Calculated properties

Task: estimate the DFT-LDA result for Ag6CuNiIn4 [Cm, monoclinic].
Answer: V/N 17 Å3/atom